PBEsol gives monoclinic CaLa₂HfO₆ (space group P2₁/c, monoclinic) an average Hf-site bond length (6 nearest neighbors) of 2.079 Å. PBEsol predicts that Zr4Hf3N7 (space group C2/m) has an average Hf-site bond length (6 nearest neighbors) of 2.244 Å. PBEsol gives monoclinic magnesium hafnate (space group C2/m, monoclinic) an average Hf-site bond length (6 nearest neighbors) of 2.098 Å. PBEsol gives monoclinic TaHfPt₂Te₈ (space group P2/m, monoclinic) an average Hf-site bond length (6 nearest neighbors) of 2.853 Å. PBEsol gives monoclinic WHfO₄ (space group P2₁/c, monoclinic) an average Hf-site bond length (6 nearest neighbors) of 2.092 Å. r2SCAN gives monoclinic Sn₂HfSiO₈ (space group P2, monoclinic) an average Hf-site bond length (6 nearest neighbors) of 2.060 Å. r2SCAN gives monoclinic Hf₃CN₂ (space group C2/m, monoclinic) an average Hf-site bond length (6 nearest neighbors) of 2.277 Å. PBEsol predicts that monoclinic Hf₃CrN₄ (space group C2/m, monoclinic) has an average Hf-site bond length (6 nearest neighbors) of 2.213 Å.